DFT results

Task: estimate the r²SCAN result for scandium replacing aluminum (Sc_Al) in cubic aluminum monophosphide.
Answer: nearest-neighbor Sc-P distance (charge state 0) 2.51 Å and displacement of Sc from the lattice site in charge state 0 0.09 Å